Calculated properties

MoCrSb4 [P2/m], -1.5% biaxial strain in the (001) plane, other dimensions held by DFT (PBEsol) -> total magnetic moment per atom 0.0 μB/atom
titanium orthosilicate [P-3m1] by DFT (PBEsol) -> cell volume per atom 20 Å³/atom
2H-aluminum nitride, +2% uniaxial strain along [11-20] by DFT (PBE) -> calculated min. direct gap 3.910 eV; vs observed: unstrained AlN (2H, P63mc): band gap 6.2 eV (direct)
ordered Mg0.75Hg0.25S0.5Se0.5 [Cm], on the lattice of Cd3HgS2Se2 by HSE06@PBE -> calculated min. direct gap 1.975 eV
tetragonal SiS2 [I-42d], -4.5% uniaxial strain along [100] by DFT (PBEsol) -> softest optical mode frequency at q = 0 (negative if unstable) 114.7 cm-1
δ2-molybdenum mononitride, +2.4% uniaxial strain along [0001] by DFT (PBE) -> average Poisson strain -0.666 %
ordered SrHf0.5Zr0.5O3 [Amm2], at 12 GPa by PET-OMAD-S+D3(BJ) (machine-learned potential) -> cell volume per atom 13 Å³/atom
NbScSr2O6 [Amm2], -1.5% biaxial strain in the (010) plane by DFT (PBEsol) (remark: doubtful) -> hole conductivity effective mass (directional harmonic mean) 0.793 m₀